## cesium bismuth double molybdate (Pccm, orthorhombic)
G0W0 with spin-orbit coupling results
computed band gap: 4.06 eV

## ScGa2Al3 (P4/mmm, tetragonal)
DFT (r2SCAN) results
computed band gap: 0.00 eV

## CdZnSi2As4 (I-4)
HSE06 with spin-orbit coupling results
computed band gap: 1.69 eV

## barium monotelluride (Cmcm, orthorhombic)
hybrid DFT (HSE06) results
computed band gap: 1.97 eV